Calculated properties

crystal  theory  valence offset (film less substrate) [eV]  conduction offset (film less substrate) [eV]
Y3TaO7(110) [C222_1]/YVO4(100) [I4_1/amd] junction  r2SCAN+rVV10 with HSE06 band edges  0.628  1.24
Se(10-10) [P3_121]/BaSnO3(100) [Pm-3m] junction  r2SCAN+rVV10 with HSE06 band edges  1.05  0.0437
Fm-3m SrO(100) on P63/mmc Li3P(0001), fit 2  r2SCAN+rVV10 with HSE06 band edges  -2.31  1.18
Ba2TiSi2O8(100) [P4bm]/TiO2(112) [I4_1/amd] junction  r2SCAN+rVV10 with HSE06 band edges  -1.36  0.910